r²SCAN+rVV10 and r²SCAN predicts that ordered W<sub>0.5</sub>Mo<sub>0.5</sub>Se<sub>2</sub> (P-6m2) has an elastic constant (C11) of 193 GPa, an elastic constant (C12) of 46.0 GPa, an elastic constant (C13) of 13.7 GPa, an elastic constant (C33) of 43.6 GPa and an elastic constant (C44) of 14.2 GPa. r2SCAN gives Ba2Ga2SiO7 (P21) an elastic constant (C44) of 52.1 GPa, an elastic constant (C55) of 38.9 GPa, an elastic constant (C66) of 39.7 GPa, an elastic constant (C15) of 0.0 GPa, an elastic constant (C25) of -2.7 GPa and an elastic constant (C35) of 1.7 GPa.